Calculated properties

Q: What does rVV10 give for the (001) surface of Na4SnSe4 (space group P-421c) (14.5 Å film) (remark: doubtful: it includes the strain energy of another functional's geometry)?
A: The surface energy is 0.44 J/m².

Q: What does r2SCAN give for triclinic InAl$_{2}$GaP$_{2}$Sb$_{2}$ (space group P1, triclinic)?
A: The average distance d$_{avg}$ from Al to the 4 nearest atoms is 2.525 Å.

Task: estimate the PBEsol result for neutral antisite tin on the gold sublattice in orthorhombic Ni$_{5}$AuSn$_{2}$ (space group Ama2, orthorhombic) (pure-element reservoirs, 48-atom supercell).
Answer: defect formation enthalpy ΔH$_{f}$ 0.45 eV

Task: estimate the r2SCAN result for the (100) surface of Au2Cu2Sn (space group P4/mbm) (6.9 Å film) (remark: doubtful).
Answer: E$_{vac}$ − E$_{F}$ 4.25 eV

Task: estimate the r2SCAN+D4 result for a neutral lithium interstitial defect in monoclinic Ga$_{3}$Al$_{5}$N$_{7}$As (space group Cm, monoclinic) (pure-element reservoirs, 32-atom supercell).
Answer: defect formation enthalpy ΔH$_{f}$ 1.78 eV

Task: estimate the r2SCAN result for selenium replacing cadmium in chalcopyrite cadmium tin arsenide (1/8 substitution).
Answer: average of the 4 shortest interatomic distances from the doping site 2.796 Å and lattice volume change on a per-atom basis 0.160 %

Task: estimate the OFR2 result for rhombohedral Rb$_{3}$Ag$_{3}$As$_{2}$ (space group R$\bar{3}$m, rhombohedral) (remark: doubtful).
Answer: direction-averaged hole mass m$_{h}$ (harmonic mean) 0.754 m0

Q: What does PBEsol give for monoclinic Nb$_{3}$Ni$_{5}$Sb$_{5}$ (space group C2, monoclinic)?
A: The volume is 19.2 Å³ per atom.

Task: estimate the HSE06 result for the (101) tetragonal Zr$_{6}$C$_{2}$N surface (space group P4$_{2}$/mnm, tetragonal) (t$_{film}$ = 9.5 Å).
Answer: E$_{vac}$ − E$_{F}$ 3.14 eV

Q: What does PBEsol give for the (100) tetragonal CaFeNiSi$_{2}$ surface (space group I$\bar{4}$m2, tetragonal) (t$_{film}$ = 7.7 Å)?
A: The electronic density of states near the Fermi level (within about 0.2 eV) is 0.642 states/eV per atom, the spin polarization P close to the Fermi level is -4.86 % and the max. atomic spin moment m$_{s}$ is 1.726 μ_B.

Q: What does HSE06 give for the (110) tetragonal Ti$_{3}$Pd$_{2}$ surface (space group P4/mmm, tetragonal) (t$_{film}$ = 6.0 Å)?
A: The electronic density of states near the Fermi level (within about 0.2 eV) is 0.502 states/eV per atom, the spin polarization P close to the Fermi level is 8.05 % and the max. atomic spin moment m$_{s}$ is 1.390 μ_B.

Q: What does PBEsol give for a neutral Zr-on-Fe antisite in ZrFe4Al8 (space group I4/mmm) (26-atom cell, from the pure elements)?
A: The defect formation enthalpy ΔH$_{f}$ is 2.49 eV.